Computed values

Q: What does r2SCAN give for F6 In1 Na2 Sc1 in Fm-3m, cubic (remark: doubtful: it includes the strain energy of another functional's geometry)?
A: The formation energy is -3.03 eV per atom.

Task: estimate the PBE result for KLiTa2O6 in R3 (remark: doubtful: it includes the strain energy of another functional's geometry).
Answer: formation energy -2.72 eV per atom

Task: estimate the PBE result for Cs2 Ge1 I6 Sn1 in P4/m, tetragonal (remark: doubtful: it includes the strain energy of another functional's geometry).
Answer: formation energy -1.01 eV per atom

Task: estimate the PBE result for La2 O6 Sc1 Y1 in Pm, monoclinic.
Answer: formation energy -3.42 eV per atom

Task: estimate the r2SCAN result for Ba1 Ca1 O6 Ru2 in Imm2, orthorhombic (remark: doubtful: it includes the strain energy of another functional's geometry).
Answer: formation energy -1.98 eV per atom

Q: What does PBEsol give for Ba1 Cl1 P1 Zr1 in R3m, rhombohedral?
A: The formation energy is -1.32 eV per atom.

Task: estimate the PBE+D3(BJ) result for Mg1 O2 Sn1 in P2<sub>1</sub>/m, monoclinic.
Answer: formation energy -1.91 eV per atom

Q: What does PBE give for Pb2ZrNbO6 in I4mm (remark: doubtful: it includes the strain energy of another functional's geometry)?
A: The formation energy is -2.20 eV per atom.